Calculated properties

monoclinic Mo1 N3 Y1 [#15] was studied in Boltzmann equation in r2SCAN, where its fraction of the phonon thermal conductivity carried by interband tunneling at room temperature (r2SCAN BTE) equals 6.00 %, its max-to-min anisotropy ratio of the phonon thermal conductivity at room temperature from r²SCAN BTE calculations equals 2.04, its 300 K lattice thermal conductivity (LTC) in the lowest-κ direction from r2SCAN Boltzmann transport calculations equals 4.23 W/(m K), its average frequency-normalised phonon linewidth at room temperature (Boltzmann transport, r2SCAN) equals 1.90 %, its average κL at room temperature (BTE, r2SCAN) equals 6.03 W/(m K) and its r²SCAN κl,avg at room temperature and grain size d = 20 nm equals 2.77 W/(m K).
Al5Sb3Te3 [Pmm2] was studied in r2SCAN+rVV10, where its lattice thermal conductivity along the most conductive direction at room temperature (BTE, r2SCAN) equals 12.55 W/(m K).
orthorhombic Ba6 O1 Sb3 [#36] was studied in r2SCAN+rVV10, where its mean atomic volume equals 44 Å³ per atom.
tetragonal Bi1 In2 Sb1 [#122] was studied in r2SCAN+rVV10, where its daylight transmittance at a film thickness of 10 nm equals 36 %, its localized surface plasmon resonance quality factor −ε1/ε2 at 633 nm equals 0.00, its reflectivity at 633 nm equals 43 % and its reflectance difference between polarizations at 633 nm equals 1 points.
Within DFT-r2SCAN, tetragonal ordered Mg₀.₅Zn₀.₅S [#115] is found to have a lattice thermal conductivity along the most conductive direction at room temperature (BTE, r2SCAN) of 18.92 W/(m K).
olivine-type Mg₂SiS₄ was studied in DFT-HSE06, where its calculated minimum direct band gap equals 4.03 eV.
tetragonal F1 Mn1 P1 Ra1 [#129] was studied in DFT-r2SCAN, where its density equals 6.25 g/cm3, its energy above the lowest-energy combination of other phases equals -5 meV per atom and its cohesive energy per atom equals 4.40 eV per atom.
Within DFT-HSE06, rhombohedral B2 Ba1 Hf1 O6 [#148] is found to have a largest eigenvalue of the HSE06 κl tensor at room temperature of 3.34 W/(m K).
Measurements on HfO2 (monoclinic, P21/c) find a thermal conductivity of 1.67 W/(m K) (311 K). Measurements on HfO2 (phase not stated) find a thermal conductivity of 1.73 W/(m K) (ceramic). Within DFT-r2SCAN, HfO2 [P42/nmc] is found to have a phononic thermal conductivity κph parallel to the crystallographic a axis at room temperature from the BTE at the r2SCAN level of 4.14 W/(m K), a b-axis lattice thermal conductivity at room temperature from the Boltzmann transport equation with r2SCAN of 4.14 W/(m K), a c-axis phonon thermal conductivity κph at room temperature (Boltzmann transport equation, r²SCAN meta-GGA) of 3.47 W/(m K), a phonon MFP at 50% of cumulative κL at room temperature from the Boltzmann transport equation with r2SCAN of 1.5 nm, a κL (avg., isotopically pure, 300 K, r2SCAN-BTE) of 3.92 W/(m K) and a four-phonon contribution to the total scattering rate of heat-carrying phonons at room temperature (BTE, r2SCAN) of 16.5 %.
orthorhombic Pt4 Y1 [#74] was studied in DFT-r2SCAN, where its bulk modulus K equals 191 GPa.
Within r2SCAN+rVV10, the (301) facet of perovskite GdTiO₃ is found to have an E_surf of 1.7 J/m².
Ni19Ge12 [C2] was studied in DFT-r2SCAN, where its imaginary part of the interband dielectric function averaged over 800–2500 nm equals 38.8, its spectrally averaged (700–1350 nm) volume-normalised absorption of a small nanosphere in water equals 5.3 μm² per μm³ and its spectrally averaged (400–700 nm) volume-normalised absorption of a small nanosphere in water equals 21.2 μm² per μm³.
rhombohedral As3 Sn4 [#166] was studied in phonons alone in r2SCAN, at 300 K, where its electron MFP at room temperature from r²SCAN equals 8.5 nm.
Within r2SCAN+rVV10, rhombohedral ordered LaTe₀.₇₅S₀.₂₅ [#166] is found to have an E_f of -2.0 eV per atom.
hexagonal Li3 Sb1 [#194] was studied in strained cells' stresses (r2SCAN+rVV10), where its longitudinal elastic modulus (AMSET input) equals 65 GPa.
orthorhombic Ir3 Mg1 [#44] was studied in r2SCAN, with independent particles, where its extinction coefficient k of the film at 193 nm equals 1.63, its film n at 193 nm equals 1.36 and its thickness for OD 3 at 193 nm equals 67 nm.
The (10-14) facet of rhombohedral F6 Ir1 Li1 [#148] was studied in DFT-r2SCAN, where its E_surf equals 0.2 J/m².
The (11-22) facet of hexagonal ordered Y₅Ge₁.₅Si₁.₅ [#189] was studied in DFT-r2SCAN, where its E_surf equals 1.3 J/m².
Within DFT-r2SCAN, hexagonal B4 Be2 Zr3 [#189] is found to have a total magnetic moment per atom of 0.0 μ_B/atom.
tetragonal Ba1 Na1 Nb2 O6 [#123] was studied in DFT-r2SCAN, where its bulk modulus K equals 191 GPa.
Within r2SCAN+rVV10, the (10-10) facet of wurtzite LiCl is found to have an IP of 7.8 eV.
LuTiO₃ perovskite was studied in r2SCAN+U, where its bulk modulus K equals 189 GPa.
Within DFT-r2SCAN, orthorhombic Ge3 Rh5 [#55] is found to have a mean atomic volume of 14 Å³ per atom.
Within G0W0@r2SCAN, InVO4 [Cmcm] (start: r²SCAN) is found to have a min. Eg^dir (G0W0, r2SCAN start) of 5.37 eV and a r2SCAN-based G0W0 direct–fundamental gap difference of 0.00 eV.